{"compound": "α-quartz SiO2(0001) (bare, siloxane-bridged surface, no silanols)", "system": "etch step (*O)SiF3 + HCl(g) → *OH + SiClF3(g) (HCl breaking the last Si-O back bond; once the site has reacted with 3 HF), 1.44 nm² slab model", "method": "transition-state theory on rev-vdW-DF2//r2SCAN+rVV10", "remark": "r2SCAN+rVV10 missed its lab check on barriers", "log10 of the rate of crossing the barrier in s⁻¹ (from the gas at 1 Torr, per free site, 25 °C)": -15.3, "log10 of the rate of crossing the barrier in s⁻¹ (from the gas at 1 Torr, per free site, 250 °C)": -7.9, "log10 of the rate of crossing the barrier in s⁻¹ (from the gas at 1 Torr, per free site, 600 °C)": -3.8, "log10 of the rate constant of crossing the barrier in s⁻¹ (from the adsorbed state, 25 °C)": -9.5, "log10 of the rate constant of crossing the barrier in s⁻¹ (from the adsorbed state, 250 °C)": -0.8}
{"compound": "Ge(100)-2×1 with each dimer capped by one OH and one H and all OH aligned along one side of the row", "system": "etch step (*Ge)2(*GeH)Ge(OH) + HCl(g) → (*Ge)2GeCl(OH) + *GeH2 (HCl breaking the Ge-Ge dimer bond), at the Ge whose 2.51 Å bond ruptures, initially bound to O at 1.80 Å and to Ge at 2.44, 2.45 and 2.51 Å, lateral cell area 1.28 nm²", "method": "transition-state theory on HSE06-D3(BJ)//r2SCAN+rVV10", "remark": "r2SCAN+rVV10 missed its lab check on barriers; a higher saddle may lie on the way; a lower path may exist", "log10 of the rate of crossing the barrier in s⁻¹ (from the gas at 1 Torr, per free site, 250 °C)": -6.9, "log10 of the rate of crossing the barrier in s⁻¹ (from the gas at 1 Torr, per free site, 600 °C)": -2.9}